Calculated properties

4H-SiC, oxygen interstitial defect, 4H polytype, charge state -2 by DFT-HSE06 -> on-site IFC of O (softest axis) 23.5 eV/Å², intermediate principal value of the onsite force-constant tensor Φ$_{ii}$ of the oxygen atom 23.5 eV/Å², on-site force constant of O along the stiffest direction 26.9 eV/Å²
aqueous cleavage of the Si-Si bond of Si(OSiH3)2(SiH3)-SiH3 (a cluster model of silicon under its native oxide) by water, microsolvated by 3 additional waters, in pure water, associative channel, not the lowest located by r2SCAN-D4/SMD//B3LYP-D4 (remark: this method missed its lab check) -> free energy of activation ΔG$_{act}$ (25 °C, max. rise from reactants or any prior minimum) 89.4 kJ/mol
RuCp2 adsorbed on a free sheet of graphene, not dissociated, surface concentration 0.77E14 cm-2 by r2SCAN+rVV10 -> energy cost of deforming the surface to its adsorbed geometry 0.00 eV, ΔE$_{def}$ of the adsorbate 0.00 eV, adsorbate-surface interaction energy E$_{int}$ at the adsorbed geometry -0.48 eV, nonlocal correlation contribution to the adsorption energy (dispersion) -0.35 eV
gas-phase electron-impact dissociative ionization e + SbO$_2$(OH) → SbO(OH)⁺ + O + 2e by ωB97M-V//ωB97X-D3(BJ) (remark: not checked against measurements; unsure, as CCSD(T) disagrees) -> 0 K thermochemical threshold energy 11.76 eV
decomposition of adsorbed BOC(CF$_3$)(CHC(CF$_3$)(O)) to adsorbed hexafluoroacetylacetonate and an adsorbed boron atom on Cu(111), hfac: hexafluoroacetylacetonate by harmonic transition-state theory on r2SCAN+rVV10//rev-vdW-DF2 (remark: the same calculation in rev-vdW-DF2 missed its lab check on barriers) -> log10 of the forward rate constant in s⁻¹ at 200 °C -6.3, log10 of the forward rate constant in s⁻¹ at 300 °C -3.0, log10 of the forward rate constant in s⁻¹ at 400 °C -0.7, log10 of the reverse reaction rate per site in s⁻¹ at unit coverages and 300 °C 8.9
pair of neutral B and Cu atoms in vacuum, lowest electronic state found, relative to the separated-atom limit by scalar-relativistic CCSD(T) (remark: not checked against measurements) -> pair potential V(r) at r = 0.8 Å 53.24 eV, pair potential V(r) at r = 0.9 Å 31.61 eV, pair potential V(r) at r = 1 Å 19.11 eV, pair potential V(r) at r = 1.1 Å 11.39 eV, pair potential V(r) at r = 1.2 Å 6.296 eV, pair potential V(r) at r = 1.3 Å 2.886 eV
clean TiN(100), reaction WF6 → WF5* + F* at a full inhibitor layer of acetic acid (bound by AcOH → C2H3O2* + ½ H2; 5.6 per nm²), 10 Pa gas pressure, 1.78 nm² cell by transition-state theory on rev-vdW-DF2//r2SCAN+rVV10 (remark: not checked against measurements; from a constrained structure, not a true saddle; its electronic state is in doubt; other bonds change too; the adsorbed precursor is ionized, so this holds only at about one per cell; the inhibitors move aside, over an unknown barrier; with estimated vibrations) -> Arrhenius activation energy for reaction from the adsorbed state (400 °C) 1.02 eV, log10 of the rate constant from the adsorbed state in s⁻¹ at 400 °C 3.3, log10(forward TOF / s⁻¹) at 400 °C, without the back reaction -3.1
zinc-blende Ge$_{0.5}$Si$_{0.5}$ in F$\bar{4}$3m, No. 216, carbon interstitial defect by DD-RSH-CAM -> C–Si nearest-neighbour bond length for charge +1 1.82 angstrom, C–Si nearest-neighbour bond length for charge 0 1.77 angstrom, C–Si nearest-neighbour bond length for charge -1 1.77 angstrom
amorphous InGaZnO$_4$ cooled from the melt at 3 K/ps, In atom (bonded to 7 O; to 6 O without the defect; 2.84 Å from the defect) at interstitial H (charge -1; as a hydroxyl; nearest metals Ga at 2.4 Å, Zn at 2.5 Å, Zn at 2.6 Å, In at 2.7 Å and In at 2.8 Å) by DFT-r2SCAN (remark: not checked against measurements; a learned potential made the glass; metals trap two of the electrons, and in HSE06 such forms are almost never as stable as charge +1; includes a lasting rearrangement of the glass; without the cell's charged background, about 0.2 eV higher per unit of positive charge; with the core hole its sign may differ) -> ΔE$_B$(In 1s, initial state) with respect to the pristine-film In average 0.38 eV, initial-state ΔBE(In 1s) vs. the same atom without the defect 0.14 eV
Fe interstitial in a-SiO$_2$, averaged over the lowest-energy site in each cell by DFT-r2SCAN (remark: not checked against measurements; a learned potential made the glass; inside a band) -> E(3+/2+) - E$_{VBM}$ -0.96 eV
an extra Zn atom in fluorosilicate glass (SiOF) with 7% F, Fermi level at mid-gap by PBEsol on r2SCAN geometries (remark: not checked against measurements; the glass is a bond-switching model; no lower charge was tried) -> thermodynamically stable charge state 0.00 e
hydroxylated monoclinic HfO2(-111), with 2.3 terminal OH and 2.3 bridging OH per nm², band of the bend of OH bonded to Hf (mixed with the torsion of OH bonded to Hf; 2 modes per cell) at the reacting site before the step Mo(CO)6 → Mo(CO)5* + CO, 1.3 nm² cell by r2SCAN+rVV10 (remark: such values missed their lab check in r2SCAN+rVV10; less sure, as it couples to atoms that were held) -> ω$_{harm}$ (lowest mode of the band) 688 cm⁻¹, upper end of the band's harmonic frequency range 712 cm⁻¹
YSi in Cmcm, Y vacancy by LAK + defect scattering theory (remark: not checked against measurements) -> Tr(Δρ$_0$)/(3c) (c → 0) 56.7 μΩ cm per at.%
monoclinic HfO$_2$ of space group P21/c doped with Y at a 12.5% cation-site fraction and F at a 6.25% anion-site fraction, zero pressure, one Hf$_{28}$Y$_4$O$_{60}$F$_4$ SQS by DFT-PBEsol -> direction-averaged clamped-strain static permittivity 17.4, lowest principal static κ at fixed strain 14.9, intermediate principal clamped static permittivity ε^S 18.1, highest principal component of the static clamped-strain permittivity 19.2
bare tungsten(110), reaction Hf(NMe2)4 → C8H23HfN4* + H* (by C-H scission; Hf(NMe2)4 = tetrakis(dimethylamido)hafnium) at a full inhibitor layer of methanethiol (bound by MeSH → CH3S* + ½ H2; 8.1 per nm²), 1.48 nm² periodic slab model by r2SCAN+rVV10 (remark: not checked against measurements; a product has no bond to the surface, and might desorb) -> reaction energy from the separated reactants to the adsorbed products 0.97 eV
gaseous ZnCl(NH2), name: amidochlorozinc by ωB97M-V//ωB97X-D3(BJ) -> Zn 4s AO contribution to the excess-electron MO (optimized anion) 52 %, N 2p AO contribution to the excess-electron MO (optimized anion) 10 %, Cl 3p AO contribution to the excess-electron MO (optimized anion) 9 %, proportion of the additional electron's orbital in the relaxed negative ion not described by the free atoms' occupied shells 24 %, RMS radius of the excess-electron orbital in the relaxed anion 2.2 angstrom
ordered Sc$_{0.125}$Al$_{0.875}$N in Cm, No. 8, arsenic-on-aluminum substitution, atomically ordered alloy, substitution at the 2a Wyckoff site, 4 neighbouring N atoms, average site–N distance 1.91 Å by DD-RSH-CAM -> E(2+/0) - E$_{VBM}$ 3.61 eV, E$_{CBM}$ - E(2+/0) 2.41 eV, E(0/2-) - E$_{VBM}$ 4.78 eV, E$_{CBM}$ - E(0/2-) 1.23 eV
α-cristobalite SiO$_2$(101) slab terminated with chlorine at 4.9 atoms/nm², reaction Cl* + aniline → NHPh* + HCl, 1.63 nm² periodic slab model by rev-vdW-DF2//r2SCAN+rVV10 (remark: not checked against measurements) -> reaction energy from the separated reactants to the adsorbed products -0.18 eV, reaction energy to the fully separated products, referenced to the separated reactants 0.10 eV, product desorption energy 0.28 eV
step WOCl$_4$* + H* → WOCl$_3$* + HCl* on the Si-terminated (112) facet of the tetragonal phase of WSi$_2$ by harmonic transition-state theory on optB88-vdW//rev-vdW-DF2 (remark: the same calculation in rev-vdW-DF2 missed its lab check on barriers; the surface itself rearranges; the saddle is only one stage's, and another may be higher; a lower path, on which other bonds change too, may exist; the barrier may be far too high, as the path may not begin at the reactant's lowest pose; DFT didn't follow the whole path) -> log10 of the reverse reaction rate per site in s⁻¹ at unit coverages and 300 °C 1.5
amorphous Al2O3 with 7.2 OH per nm², reaction Mo(cht)(CO)3 → Mo(cht)(CO)2* + CO (Mo(cht)(CO)3 = tricarbonyl(cycloheptatriene)molybdenum) at a full inhibitor layer of acetylacetone (enol) (bound by Hacac + OH* → C5H7O2* + H2O; 3.6 per nm²), 1.11 nm² cell by optB88-vdW//r2SCAN+rVV10 (remark: not checked against measurements; a surface atom is drawn up, over an unknown barrier; an unconfirmed saddle; one patch of a glass that a learned potential made; the slab has a lower form) -> ΔE$_{TS}$ (vs. separated reactants) 1.72 eV, activation energy E$_a$ referenced to the adsorbed state 2.57 eV, transition-state energy difference between the inhibited and uninhibited surfaces (inhibited − uninhibited, each at its best site) 1.57 eV
hydrogen-passivated silicon (110) surface outside the reaction site, reaction SiH4(g) → SiH3* + H* (dissociative adsorption) at two top atoms that surface each other across a trough (bare Si and bare Si), 1.25 nm² simulation cell by rev-vdW-DF2//r2SCAN+rVV10 (remark: r2SCAN+rVV10 missed its lab check on barriers; a barrierless path may exist) -> E$_a$ (relative to the adsorbed state) 0.05 eV, relative energy of the transition state (zero = separated reactants) -0.13 eV, energy barrier of the reverse step 2.21 eV, maximum uphill energy along the reaction pathway, from any state to any later one 0.05 eV
O-site N dopant in amorphous InGaZnO (In/Ga/Zn = 10/1/1), O site, originally CN = 3 with r(O–In) = 2.01, 2.12, 2.14 Å, E$_C$ − E$_F$ = 0, w.r.t. ½N$_2$ and ½O$_2$ by HSE06 (relaxed in HSE06) (remark: a learned potential made the glass; not checked against measurements, and a related check on crystals missed; one site in one model) -> E$_{form}$, charge state +1 5.25 eV, E$_{form}$, charge state 0 4.72 eV, E$_{form}$, charge state -1 4.36 eV
CdTe in F$\bar{4}$3m, No. 216, CTB on (111), rotation-type twin, free-carrier density 10×10²⁰ h⁺/cm³ by DFT-r2SCAN -> dilatation normal to the fault plane 0.014 angstrom
polar orthorhombic (Pca21) Hf$_{0.5}$Zr$_{0.5}$O$_2$ with Al on 12.5% of the cation sites and W on 6.25% of the cation sites, cell and ions relaxed to zero stress, single Hf$_{13}$Zr$_{13}$Al$_4$W$_2$O$_{64}$ SQS cell, single-domain state, 1 along the long axis, 3 along P measured from the fluorite phase by r2SCAN+rVV10 (remark: not checked against measurements) -> C$_{11}$ 223 GPa, C$_{22}$ 347 GPa, C$_{33}$ 357 GPa, C$_{23}$ 113 GPa, C$_{13}$ 52 GPa, C$_{12}$ 86 GPa